compound & symmetry & system & theory & result \\
\hline
GaBN$_2$ & Pmm2 & under an applied pressure of 1.5 GPa & PBE0@PBE & calculated lowest direct bandgap 4.522 eV \\
BiRuAl2O6 & R3 & on the lattice of BiRuFe2O6 & PBEsol & N(E) within ~0.2 eV of E$_F$ 0.454 states/eV per atom; spin polarisation in the vicinity of the Fermi level -96.37 %; largest atomic spin magnetic moment 0.763 μB \\
ordered In$_{0.5}$Ga$_{0.5}$S & R3m & biaxial ε$_∥$ = +1%, (0001) plane & PBE+D3(BJ) & hole eff. mass (directional harmonic avg.) 0.283 m₀; strain energy per atom 1.433 meV/atom; average in-plane stress (tensile positive) 1.036 GPa \\
2H-CuInO$_2$ & P6$_3$/mmc & biaxial ε$_∥$ = -1.6%, (11$\bar{2}$0) plane & PBEsol & effective mass of electrons 0.52 m₀ \\